Computed values

With r2SCAN, we obtain for MgRuO4 [P21/c] a formation energy from the elements of -1.5 eV atom⁻¹.